Computed values

| crystal | system | theory | remark | Si self-interstitial migration energy along [1-10] [eV] | Si self-interstitial migration energy along [33-2] [eV] |
|---|---|---|---|---|---|
| Si self-diffusion along the Σ11 (113)[1-10] symmetric tilt grain boundary in diamond-cubic Si | charge state of the defect: 0 | PBEsol | not checked against measurements | 0.34 | 0.51 |